First-principles data

Task: estimate the PBEsol+DMFT result for the Sc-Pd-Ni compound Sc4PdNi3 (space group R-3m, rhombohedral).
Answer: largest local d moment surviving at long times in the paramagnet 0.065 μB, largest instantaneous d-electron local moment 1.012 μB and mass enhancement m*/m 1.135

Q: What does PBEsol+DMFT give for Zr3NiLiCuAl3 (space group P-62c) (at 3 GPa)?
A: The largest local d moment surviving at long times in the paramagnet is 0.000 μB, the largest instantaneous d-electron local moment is 0.998 μB and the mass enhancement m*/m is 1.010.

Q: What does PBEsol+DMFT give for the V-Mn-Ir-Rh compound VMnIrRh (space group Pmmm, orthorhombic) ((001) in-plane biaxial strain of +3%)?
A: The largest local d moment surviving at long times in the paramagnet is 1.978 μB, the largest instantaneous d-electron local moment is 2.744 μB and the mass enhancement m*/m is 3.210.

Q: What does PBEsol+DMFT give for Ca2Pd3O5 (calcium palladium oxide) (space group Cmmm, orthorhombic) (at p = 15 GPa)?
A: The largest local d moment surviving at long times in the paramagnet is 0.106 μB, the largest instantaneous d-electron local moment is 0.944 μB and the mass enhancement m*/m is 1.213.

Q: What does PBEsol+DMFT give for Cu2MnAlO4 (space group P-3m1)?
A: The largest local d moment surviving at long times in the paramagnet is 3.885 μB and the largest instantaneous d-electron local moment is 3.969 μB.

Q: What does PBEsol+DMFT give for the Fe-Pt-Ni compound FePt2Ni (space group P4/mmm, tetragonal) ((001) in-plane biaxial strain of +0.75%)?
A: The largest local d moment surviving at long times in the paramagnet is 2.829 μB and the largest instantaneous d-electron local moment is 2.990 μB.

Q: What does PBEsol+DMFT give for NiSeO4 (space group Cmcm, orthorhombic) (remark: not the ground state)?
A: The largest local d moment surviving at long times in the paramagnet is 1.872 μB and the largest instantaneous d-electron local moment is 1.909 μB.

Q: What does PBEsol+DMFT give for Cr2Pd3Pt3 (space group Fmmm) (remark: not the ground state)?
A: The largest local d moment surviving at long times in the paramagnet is 3.852 μB and the largest instantaneous d-electron local moment is 4.027 μB.

Task: estimate the PBEsol+DMFT result for ScTiAg4 (space group P4/mmm) (on the lattice of ScTiCu4).
Answer: largest local d moment surviving at long times in the paramagnet 0.422 μB, largest instantaneous d-electron local moment 1.716 μB and mass enhancement m*/m 1.455

Task: estimate the PBEsol+DMFT result for MAX-phase Mo2GaC.
Answer: largest local d moment surviving at long times in the paramagnet 0.115 μB, largest instantaneous d-electron local moment 1.747 μB and mass enhancement m*/m 1.096

Task: estimate the PBEsol+DMFT result for C12H11Cl3CoN6 (space group P-1) (at 3 GPa).
Answer: largest local d moment surviving at long times in the paramagnet 2.821 μB and largest instantaneous d-electron local moment 2.856 μB

Q: What does PBEsol+DMFT give for BiNi2GaO6 (space group R3) (-3.6% biaxial strain in the (11-20) plane, other dimensions held)?
A: The largest local d moment surviving at long times in the paramagnet is 1.736 μB and the largest instantaneous d-electron local moment is 1.827 μB.

Task: estimate the PBEsol+DMFT result for CrV3P4 (space group Pm).
Answer: largest local d moment surviving at long times in the paramagnet 0.320 μB, largest instantaneous d-electron local moment 1.987 μB and mass enhancement m*/m 1.333

Task: estimate the PBEsol+DMFT result for the Pd-Au-Ag-Sn compound PdAuAgSn2 (space group P3m1, trigonal).
Answer: largest local d moment surviving at long times in the paramagnet 0.014 μB, largest instantaneous d-electron local moment 0.676 μB and mass enhancement m*/m 1.005

Task: estimate the PBEsol+DMFT result for Au3NbTe4 (gold niobium telluride) (space group P-43m, cubic).
Answer: largest local d moment surviving at long times in the paramagnet 0.000 μB and largest instantaneous d-electron local moment 1.744 μB

Q: What does PBEsol+DMFT give for the Fe-Co-Ni compound FeCo4Ni8 (space group C2/m, monoclinic) (at p = 8 GPa)?
A: The largest local d moment surviving at long times in the paramagnet is 2.071 μB and the largest instantaneous d-electron local moment is 2.487 μB.

Q: What does PBEsol+DMFT give for Hf4Mn2Fe3Co3 (space group C2/m)?
A: The largest local d moment surviving at long times in the paramagnet is 1.261 μB, the largest instantaneous d-electron local moment is 2.340 μB and the mass enhancement m*/m is 1.875.

Q: What does PBEsol+DMFT give for VFeCoGa (space group P42/mmc)?
A: The largest local d moment surviving at long times in the paramagnet is 0.462 μB, the largest instantaneous d-electron local moment is 1.779 μB and the mass enhancement m*/m is 1.717.

Q: What does PBEsol+DMFT give for Ta4FeZn (space group P4/mmm)?
A: The largest local d moment surviving at long times in the paramagnet is 0.329 μB, the largest instantaneous d-electron local moment is 1.727 μB and the mass enhancement m*/m is 1.104.

Task: estimate the PBEsol+DMFT result for Mn2IrN (manganese iridium nitride) (space group P-6m2, hexagonal).
Answer: largest local d moment surviving at long times in the paramagnet 0.683 μB, largest instantaneous d-electron local moment 2.143 μB and mass enhancement m*/m 1.685

Q: What does PBEsol+DMFT give for the Cr-Pt compound CrPt4 (space group P-1, triclinic)?
A: The largest local d moment surviving at long times in the paramagnet is 2.872 μB and the largest instantaneous d-electron local moment is 3.317 μB.

Q: What does PBEsol+DMFT give for TaTiPt2 (space group P4/mmm)?
A: The largest local d moment surviving at long times in the paramagnet is 0.284 μB, the largest instantaneous d-electron local moment is 1.613 μB and the mass enhancement m*/m is 1.141.

Q: What does PBEsol+DMFT give for Fe3Ir2Ni5 (space group P3m1)?
A: The largest local d moment surviving at long times in the paramagnet is 2.118 μB and the largest instantaneous d-electron local moment is 2.528 μB.

Task: estimate the PBEsol+DMFT result for the Mn-Ag-Au compound MnAg9Au2 (space group P4/mmm, tetragonal).
Answer: largest local d moment surviving at long times in the paramagnet 3.941 μB and largest instantaneous d-electron local moment 4.008 μB

Q: What does PBEsol+DMFT give for Ti2ZrC (space group P63/mmc)?
A: The largest local d moment surviving at long times in the paramagnet is 0.092 μB, the largest instantaneous d-electron local moment is 1.554 μB and the mass enhancement m*/m is 1.083.

Q: What does PBEsol+DMFT give for Ba2FePbF6 (space group P4/mmm) (on the lattice of Ba2FePbO6)?
A: The largest local d moment surviving at long times in the paramagnet is 2.982 μB and the largest instantaneous d-electron local moment is 2.997 μB.

Q: What does PBEsol+DMFT give for CuZnS2O8 (space group C2/m, monoclinic) ((001) in-plane biaxial strain of +2.25%)?
A: The largest local d moment surviving at long times in the paramagnet is 0.965 μB and the largest instantaneous d-electron local moment is 0.988 μB.

Q: What does PBEsol+DMFT give for La2RhNiB2N2 (space group P-4m2, tetragonal)?
A: The largest local d moment surviving at long times in the paramagnet is 0.035 μB, the largest instantaneous d-electron local moment is 1.224 μB and the mass enhancement m*/m is 1.066.

Q: What does PBEsol+DMFT give for Cu2MnGeS4 (space group I-42m, tetragonal) ((001) in-plane biaxial strain of +2%)?
A: The largest local d moment surviving at long times in the paramagnet is 4.775 μB and the largest instantaneous d-electron local moment is 4.799 μB.

Q: What does PBEsol+DMFT give for Ca2FeMoO6 (space group Fm-3m)?
A: The largest local d moment surviving at long times in the paramagnet is 4.652 μB and the largest instantaneous d-electron local moment is 4.686 μB.

Task: estimate the PBEsol+DMFT result for RhAl (space group P213) (on the lattice of PtAl).
Answer: largest local d moment surviving at long times in the paramagnet 0.000 μB, largest instantaneous d-electron local moment 1.141 μB and mass enhancement m*/m 1.088

Q: What does PBEsol+DMFT give for B20-type MnGe?
A: The largest local d moment surviving at long times in the paramagnet is 1.273 μB, the largest instantaneous d-electron local moment is 2.293 μB and the mass enhancement m*/m is 2.749.